Computed values

vacuum-separated ZrO2 (001) slab containing 6 cation planes and constructed from the non-centrosymmetric orthorhombic structure (space group Pca2_1), polar axis c, with 1 × (O added as a peroxide) on each face per 27 Å² cell, faces named by its polarization as cut | LDA on r2SCAN+rVV10 geometries (remark: not checked against measurements) | energy of the crystal that it was cut from relative to the bulk monoclinic (P21/c) phase 40.1 meV per cation
freestanding HfO2 membrane with (101) faces and 6 cation layers, derived from the tetragonal P42/nmc polymorph, clean (1×2) slab, indexed to a 3.6 Å × 3.6 Å × 5.2 Å cell | r2SCAN+rVV10 (remark: not checked against measurements) | energy of the crystal that it was cut from relative to the bulk monoclinic (P21/c) phase 127.8 meV per cation